Simulation summary

Co₂GaSn₃ (space group Fmm2) was studied in r2SCAN (remark: doubtful: the cell and its end members may not have kept one structure), where its mixing energy relative to CoSn₂ and CoGa₂ in the I4/mcm structure equals 54.72 meV/atom.